DFT results

SiH3 adsorbed on Mo(110) precovered with 8.0 O per nm², 1.12 nm² cell | RPBE//rev-vdW-DF2 (remark: the same calculation in rev-vdW-DF2 missed its lab check on clean surfaces; the layer rearranges into a higher form than its reference, and a lower one may exist; an adsorbed state may be short-lived) | E_f (vs. SiH4(g), H2(g)) -0.69 eV | ΔE_ads relative to the clean surface (positive = weaker adsorption) 0.92 eV
CH3C(CH)O/Ru(0001) adsorption system | r²SCAN+rVV10//rev-vdW-DF2 (remark: the same calculation in rev-vdW-DF2 missed its lab check) | energy of formation from CH4(g), H2O(g) and H2(g) 2.29 eV
interstitial chlorine in amorphous InGaZnO4, site that at charge -1 holds Cl as chloride bridging three Zn cations at 2.30, 2.51 and 2.68 Å, Fermi energy at the conduction band bottom, half of one Cl2 molecule as reference | HSE06 (relaxed in HSE06) (remark: a learned potential made the glass; not checked against measurements; one site in one model) | formation energy at charge -1 -0.35 eV